DFT results

Within r2SCAN+rVV10//rev-vdW-DF2, the reaction MoF5* → MoF4* + F* on Mo(110) precovered with 10.7 F per nm² (1.12 nm² cell) (remark: the same calculation in rev-vdW-DF2 missed its lab check on clean surfaces' barriers; the layer has a lower arrangement that the search missed; the layer rearranges into a higher form than its reference, and a lower one may exist) is found to have an energy of the transition state relative to the gas-phase reactant of -2.88 eV and an energy of the transition state less that on the clean surface, both relative to the gas of 1.56 eV.
Within optB88-vdW//rev-vdW-DF2, the reaction Ru(acac)2(CO)₂* → Ru(acac)2(CO)* + CO* on Ru(0001) precovered with 7.5 O per nm² (1.59 nm² cell, acac: acetylacetonate) (remark: the same calculation in rev-vdW-DF2 missed its lab check on clean surfaces' barriers; any barrier to entering the layer is left out) is found to have an energy of the transition state relative to the gas-phase reactant of -1.59 eV.